Simulation summary

At the ωB97M-V/C-PCM//B3LYP-D4 level, the oxidative attack of HO2⁻ on the Si–Si bond of the Si(SiH3)F2–SiH3 cluster model of Si in water (4 further explicit waters, etchant at 1 mol/L, multistep oxidation) (remark: this method missed its lab check; the change with temperature is unreliable; a deeper minimum may come first, from which it would be higher) shows a log10 k (Eyring, per bond, k in s⁻¹, 80 °C, 1 M etchant) of 7.6.